{"formula": "SrAu3Ni2", "sg": "P6/mmm, #191", "xc": "r²SCAN+rVV10", "magnetic moment per atom [μB/atom]": 0.08}
{"formula": "TiW2CuCo8", "sg": "P3m1, #156", "xc": "r2SCAN", "magnetic moment per atom [μB/atom]": 1.11}
{"formula": "CrZn3", "sg": "I4/mmm, #139", "case": "FM", "xc": "LDA", "magnetic moment per atom [μB/atom]": 0.58}
{"formula": "LiNi5", "sg": "P-62m, #189", "xc": "MS0", "magnetic moment per atom [μB/atom]": 0.57}
{"formula": "CoPd4Ni2Cu", "sg": "P4mm, #99", "case": "biaxially strained by +2% in the (001) plane", "xc": "r2SCAN", "remark": "doubtful: the k-mesh, or the interpolation on it, may be too coarse", "magnetic moment per atom [μB/atom]": 0.62}
{"formula": "CaLaFe4Pb4", "sg": "P4/mmm", "xc": "HSE06", "magnetic moment per atom [μB/atom]": 1.25}
{"formula": "Mg2CuAs2O8", "sg": "P-1, #2", "xc": "r2SCAN", "magnetic moment per atom [μB/atom]": 0.08}
{"formula": "NbCu2", "sg": "Fd-3m", "xc": "HSE12", "magnetic moment per atom [μB/atom]": 0.55}
{"formula": "MnCr2O8", "sg": "P-3", "case": "spins parallel", "xc": "TASK", "magnetic moment per atom [μB/atom]": 0.27}
{"formula": "Y5Rh2O12", "sg": "C2/m, #12", "xc": "HSE06", "magnetic moment per atom [μB/atom]": 0.16}
{"formula": "Fe2Co7Ni3", "sg": "Cm, #8", "xc": "BEEF-vdW", "magnetic moment per atom [μB/atom]": 1.52}
{"formula": "Cr3Fe3Ge2", "sg": "R32, #155", "case": "in the unit cell of Cr3Mo3Ge2", "xc": "MS-B86bl", "magnetic moment per atom [μB/atom]": 0.78}